First-principles data

HfO₂:B (6.25 cat%) in the monoclinic P21/c phase with compensating V_O on 1.56% of sites, zero stress, one Hf₃₀B₂O₆₃ special quasirandom structure (SQS) by LDA (remark: not checked against measurements) => min(a_pc, b_pc, c_pc) 5.054 Å, second-longest pseudocubic lattice parameter 5.097 Å, largest pseudocubic lattice parameter 5.252 Å
dried amorphous SiO₂ surface with strained, exposed Si and a free OH density of 1.4 nm⁻², C atom (bonded to 3 H and C) of intact adsorbed BuNH2, adsorption density 0.69 nm⁻² by PBEsol ΔSCF on r2SCAN+rVV10 geometries (remark: its lab check passed, but had no case like this; one small patch, and a learned potential made the glass; the surface is metastable, as it has a lower form) => C 1s binding energy (referenced to the vacuum level of the adsorbate-free surface, calibrated to one measured line) 290.37 eV
Sn(NMe2)4 adsorbed on bare monoclinic HfO2(-111), molecularly adsorbed at 0.76 per nm² by r2SCAN+rVV10 => shortest adsorbate–surface Sn–O distance 2.24 Å, shortest adsorbate–surface N–Hf distance 2.28 Å, largest change in tin-nitrogen bond length on adsorption 0.175 Å, largest change in carbon-nitrogen bond length on adsorption 0.031 Å, largest change in carbon-hydrogen bond length on adsorption 0.010 Å
the reaction SiF3N(CH3)2* → N(CH3)2* + SiF3* on Si-terminated NbSi2(10-12) by r2SCAN+rVV10//rev-vdW-DF2 (remark: the same calculation in rev-vdW-DF2 missed its lab check; DFT didn't follow the whole path) => E_TS − E_IS, with the adsorbed reactant as initial state 0.55 eV, E_TS relative to the gas-phase reactant -0.07 eV
rearranged form of amorphous Si3N4 with NH2 and NH, after replacing 1.7 NH2 per nm² by Br, reaction NH2(surface) + 1/2 Br2(g) → Br(surface) + 1/2 N2(g) + H2(g), 1.16 nm² cell by HSE06//r2SCAN+rVV10 (remark: not checked against measurements; its edge-sharing tetrahedra may be unusually reactive; one patch of a glass that a learned potential made) => mean reaction energy between zero coverage and this coverage 0.17 eV
S dopant at the coincident-lattice interphase boundary between Rh(111) and body-centred cubic Ta(110), interfacial solute density of one atom per 0.75 nm², 6:5 surface cells in coincidence at 19.5°, tantalum layer strained by -0.4% and -2.4% by r²SCAN (remark: not checked against measurements; an idealized interface, with no sites tried inside the Ta) => minimum segregation energy over all sites, relative to a substitutional site in bulk Rh (negative if bound) -0.98 eV
N-for-O substitution in amorphous Ga-Zn oxide with 1 Ga to every 5 Zn, charge -1, as a nitride ion, with N bonded to Ga at 1.84 Å, Ga at 1.92 Å, Zn at 1.93 Å, Zn at 2.05 Å by r²SCAN (remark: a learned potential made the glass) => highest harmonic LVM wavenumber of the defect in a rigid host 748 cm^-1, net Bader charge of that nitrogen atom -1.60 e
clean W(110), reaction Ru(EtCp)2 → C14H17Ru* + H* (by C-H scission; Ru(EtCp)2 = bis(ethylcyclopentadienyl)ruthenium) at a full inhibitor layer of (dimethylamino)trimethylsilane (bound by SiMe3(NMe2) → SiC5H14N* + ½ H2; 2.0 per nm²), 1.48 nm² of surface per supercell by r2SCAN+rVV10 (remark: the inhibitors move aside, over an unknown barrier) => Bader partial charge on the reacting C atom in the transition-state structure -0.28 e, Bader partial charge on the reacting H atom in the transition-state structure -0.15 e